First-principles data

Formula & Symmetry & Method & Remark & top zone-centre optical mode [cm^-1] \\
\hline
Mg3CdZn2O6 & Cm, monoclinic & MACE-MPA-0 (machine-learned potential) & without LO-TO splitting & 584 \\
SiTi & Fm-3m, cubic & PET-MAD-S 1.6 (machine-learned potential) & without LO-TO splitting & 422 \\
WTa2N3 & P-6m2, hexagonal & PET-OMat-S (machine-learned potential) & without LO-TO splitting & 588 \\
InAlO3 & R3c, rhombohedral & PBE & without LO-TO splitting & 656 \\